At the DFT (LDA) level, V_{Mn}^{×} in perovskite MnRbF3 (periodic cell with 30 atoms) shows a M_tot per cell of 3 μB and a maximum site-projected spin moment of 4.770 μB.